Compound & System & Theory & Remark & Result \\
\hline
SiH3(NiPr2) adsorbed on TiN(111) whose next N layer is made up entirely of O, with one H per three O, attached to O & coverage 1.08 × 10¹⁴ cm⁻², molecular state & r2SCAN+rVV10 & not checked against measurements; an idealized termination & binding energy to the surface (negative if bound) -0.97 eV \\
H-covered In0.5Ga0.5P(001)-2×2 & band of the bend of PH bonded to Ga, In and P (the lower in wavenumber of 2 such; one mode per cell) at the reacting site before the step PH3(g) + H* → PH2* + H2(g) (at a surface P atom; with one H on each dimer), 1.3 nm² cell & DFT (PBEsol) & not checked against measurements; rough, from few k-points & infrared band strength per cell, summed over the two in-plane axes 180 km/mol \\
hydrogenated amorphous carbon (a-C:H) with 36% H (modelled as C96H54) & reaction C=C + H2O → C(OH)-CH of one molecule with one C=C bond, at one 1.33 Å bond picked as typical, with the attacked C bonded to 3 C, and the double bond's other C to 3 C at angles of 108° and 125° to the bond & PBE0-D3(BJ) on r2SCAN+rVV10 geometries & the same calculation in r2SCAN+rVV10 missed its lab check on reaction energies; the glass is a bond-switching model & overall reaction energy from the free gas molecule and guest-free glass to the product (negative if downhill) 0.57 eV \\
film of HfO2 on SiO2-covered Si(001) & O atom (bonded to 2 Si at 1.64 Å with an angle of 164°; 2.4 Å into the amorphous SiO2 from the Si/SiO2 interface at the channel's upper face) in a stack & r2SCAN ΔSCF on HSE06 geometries & atoms' shifts narrowly missed their lab check; one small model of the interface & O 1s BE shift (vs. mean line inside the a-SiO2 on top of the channel) 0.11 eV \\